According to GGA-PBEsol, polar Pca2₁ Hf0.5Zr0.5O2 with cation-site fractions of 3.12% Sr and 3.12% W (zero stress, one Hf15Zr15SrWO64 SQS supercell, coherent switching path through the t-phase) (remark: not checked against measurements; probably an upper bound) has a switching barrier of 42.6 meV per formula unit.

According to DD-r²SCAN, C on O's site next to interstitial Cu in α-quartz SiO2 (P3221) (net spin 1 μB at charge 0 and 0 μB at charge -1, in a metastable form at charge -1) has a transition level above valence band (0/-1) of 7.46 eV and a transition level below conduction band (0/-1) of 3.12 eV.

At the LDA on r²SCAN+rVV10 geometries level, a shorted capacitor of tetragonal (P42/nmc) ZrO2 (100) between RuAl(110) electrodes (8 cation planes thick, clamped to the polar phase's lattice, pseudocubic indices, fourfold axis in the plane along the polar phase's long axis, CsCl-type RuAl strained to fit the film, abrupt single-domain model) (remark: not checked against measurements) shows an energy relative to the same capacitor with a polar film of 19 meV per formula unit and a part of the energy relative to the polar capacitor that comes from the two interfaces and the field of -0.13 J/m².

According to DD-PBE0 on HSE06 geometries, an Ir_Ti center in tetragonal strontium titanium oxide (charge 0, spin 1/2, about C1 symmetry, nucleus: O with 1 Ti at 1.94 Å, 1 Ir at 1.97 Å and 2 Sr at 2.67 to 2.70 Å, 1.97 Å from the atom with the most spin, mean of 2 alike) (remark: some of the distortion may be the host's own) has an isotropic ¹⁷O hyperfine coupling a of -3.16 MHz, an axial ¹⁷O hyperfine coupling b (A∥ = a + 2b) of -11.4 MHz, a quadrupole coupling eQVzz/h of ¹⁷O of -4.73 MHz and a net spin on the atom (in its Voronoi cell) of 0.073 electrons.